cadmium sulfide (CdS) (#186), wurtzite-type, sheared along [2-1-10] on (0001) with the remaining stresses relaxed to zero by PBEsol (remark: not checked against measurements) → engineering shear strain at peak shear stress 28 %
niobium trialuminide (NbAl₃) (#139), D0₂₂-type, [1-11] shear on (110), only the resolved shear stress nonzero by r2SCAN (remark: not checked against measurements) → engineering shear strain at peak shear stress 23.3 %